Computed values

As2CaHfO8 in C2/m, No. 12; DFT-r2SCAN; distance to the next valence band: 0.43 eV